DFT results

thermal ALD of CoSi on Co/Si-terminated CoSi(100) from Co(Me-amd)2, then SiH4, then H2, doses: 10 Pa for 2 s then 100 Pa for 10 s then 100 Pa for 10 s, with 5 s purges, Me-amd: N,N'-dimethylacetamidinate / a mean-field microkinetic model on optB88-vdW//rev-vdW-DF2 (worse than guessing on published processes) (remark: this model missed its lab check; growth from the precursor alone may be false; the precursor already loosens a ligand as it lands; the model has no sink for the precursor's carbon, so any that stays limits growth; unlimited, CVD-like growth from an endless supply of gas, off the film's composition, with solid C favoured; the amount may depend on the film's assumed reach) / net Co growth per cycle at 100 °C: 24 atoms/nm² / net Si growth per cycle at 100 °C: 48 atoms/nm² / net Co growth per cycle at 200 °C: 5500 atoms/nm² / net Si growth per cycle at 200 °C: 11000 atoms/nm²